First-principles data

| formula | space group | case | theory | remark | result |
|---|---|---|---|---|---|
| K3ZrIr2O9 | P63/mmc | - | r2SCAN | without LO-TO splitting | ω_max(Γ) 861 cm-1 |
| K3LuSb2 | Ibam | at 300 K | r²SCAN+rVV10 | - | Λ_median of heat-carrying phonons 15 nm; median group velocity of heat-carrying phonons 1.4 km s⁻¹; median lifetime of heat-carrying phonons 9.6 ps |